{"formula": "Na3WO3F3", "sg": "R3", "case": "-1.2% uniaxial strain along [0001]", "xc": "PBEsol", "strain energy [meV per atom]": 0.321, "uniaxial stress (tension positive) [GPa]": -0.639}
{"formula": "InTaO₄", "sg": "C2/m, monoclinic", "xc": "G0W0+BSE", "lowest direct exciton binding energy [eV]": 0.735, "index of refraction n at a wavelength of 589 nm accounting for electron-hole attraction": 2.089}
{"formula": "MgBePH", "sg": "P3m1, trigonal", "xc": "HSE12", "cell volume per atom [Å³ per atom]": 12.0}
{"formula": "RbLiZnF₆", "sg": "P312, trigonal", "xc": "PBEsol", "cell volume per atom [Å³ per atom]": 15.5}